First-principles data

With rev-vdW-DF2, we obtain for the band of the bend of SiH bonded to three Si (4 modes per cell) at the reacting site after the step Si-H* + Hf(NEtMe)4 → Si-Hf(NEtMe)3* + HNEtMe on dimerized Si(100) slab (2×1 reconstruction, one terminal H per dimer atom) (1.2 nm² cell) (remark: the product may have lower forms) a harmonic band position averaged over modes with intensities as weights of 594 cm⁻¹. Calculations on the band of the scissor of NH2 bonded to Hf and Si (one mode per cell) at the reacting site after the step N-H* + Hf(NEtMe)4 → N-Hf(NEtMe)3* + HNEtMe on α-cristobalite SiO2(101) with 4.9 NH2 per nm² (1.6 nm² cell) with r2SCAN+rVV10 (remark: such values missed their lab check in r2SCAN+rVV10; one of several forms of this termination; the product may have lower forms) yield a vibrational frequency in the harmonic approximation of 1602 cm⁻¹ and a harmonic frequency with H replaced by D of 1192 cm⁻¹. With DFT-PBEsol, we obtain for the band of the O-H stretch of OH bonded to two Al (the higher in wavenumber of 2 such; 3 modes per cell) at the reacting site before the step O-H* + MoF6 → O-MoF5* + HF on hydroxylated (0001) surface of α-Al2O3 at a bridging OH coverage of 15.3 nm⁻² (1.4 nm² cell) (remark: such values missed their lab check in r2SCAN+rVV10) a harmonic band position averaged over modes with intensities as weights of 3757 cm⁻¹. Calculations on a substitutional O dopant (OGe) in diamond-cubic Ge (at the measured lattice, charge -2, Cs symmetry, local vibrational mode: the highest of 2, an asymmetric Ge-O-Ge stretch) with RPBE yield a harmonic wavenumber for a supercell of 64 lattice sites with single-k-point sampling of 558 cm⁻¹. Calculations on the band of the symmetric N-C stretch of CH3 bonded to N (mixed with the rock of CH3 bonded to N; 2 modes per cell) at the reacting site after the step N-H* + SiMe2(NMe2)2 → N-SiMe(NMe2)2* + CH4 on β-Si3N4(0001) surface terminated with 6.0 NH2 and 6.0 NH per nm² (1.5 nm² cell) with rev-vdW-DF2 (remark: such values missed their lab check in r2SCAN+rVV10; the product may have lower forms) yield a harmonic band position averaged over modes with intensities as weights of 969 cm⁻¹. With DFT-r2SCAN, we obtain for the N–H complex (N_O–H_i) in wurtzite ZnO [No. 186] (charge 0, Cs symmetry, local vibrational mode: the highest of 3, mainly a stretch of N-H) a vibrational frequency in the harmonic approximation of 3300 cm⁻¹, a harmonic LVM frequency ω after D-for-H substitution at the defect of 2412 cm⁻¹ and a ν̃_harm (¹⁴N → ¹⁵N at the defect's N) of 3293 cm⁻¹. With DFT-r2SCAN, we obtain for interstitial B in zinc-blende SiGe [F-43m] (an ordered alloy, charge +1, C3v symmetry, local vibrational mode: the 2nd highest of 3 found about its light atoms, mostly of atoms other than the defect's B, in a phonon gap) (remark: its lab check passed, but had no case like this; the structure may be metastable in r2SCAN; further local modes may be missing) a vibrational frequency in the harmonic approximation of 278 cm⁻¹, a harmonic wavenumber for a supercell of 64 lattice sites with single-k-point sampling of 280 cm⁻¹, an ω_harm (defect B: ¹¹B → ¹⁰B) of 279 cm⁻¹ and an ω_harm (²⁸Si → ³⁰Si at one Si 2.02 Å from defect B) of 273 cm⁻¹. Calculations on the C–Ti complex (CO–TiHf) in baddeleyite-type HfO2 (charge +4, at a 3-fold site of O, C1 symmetry, local vibrational mode: the 3rd highest of 3) with HSE06 at r2SCAN's lattice (remark: its lab check passed, but had no case like this; may lie within the host's longitudinal optical band) yield a vibrational frequency in the harmonic approximation of 853 cm⁻¹. Calculations on the band of the rock of NH2 bonded to Al (mixed with the Al-N stretch of NH2 bonded to Al; 4 modes per cell) at the reacting site before the step N-H* + Hf(NMe2)4 → N-Hf(NMe2)3* + HNMe2 on AlN(10-10), with one NH2 on each top Al and one H on each top N (0.9 nm² cell) with rev-vdW-DF2 (remark: less sure, as it couples to atoms that were held) yield a harmonic band position averaged over modes with intensities as weights of 724 cm⁻¹. With r2SCAN+rVV10, we obtain for the band of the bend of CH bonded to three C (mixed with the motion of the slab's own bonds; 32 modes per cell) on diamond(111), with one H on each top C atom (0.9 nm² cell) a harmonic band position averaged over modes with intensities as weights of 1235 cm⁻¹ and a harmonic frequency with H replaced by D of 999 cm⁻¹. With RPBE at r2SCAN's lattice, we obtain for the H–O complex (H_i–O_i) in 4H-SiC (4H polytype, charge -1, Cs symmetry, local vibrational mode: the highest of 4, mainly a stretch of Si-H) (remark: the structure may be metastable in r2SCAN) a vibrational frequency in the harmonic approximation of 2083 cm⁻¹. Calculations on the band of the antisymmetric B-Cl stretch of Cl bonded to B and Ru (mixed with the Ru-B stretch of B bonded to two Cl and three Ru; one mode per cell) at the reacting site after the step BCl3 → BCl2* + Cl* on bare Ru(0001) (1.0 nm² cell) with rev-vdW-DF2 (remark: such values missed their lab check in r2SCAN+rVV10; the product may have lower forms) yield a vibrational frequency in the harmonic approximation of 592 cm⁻¹.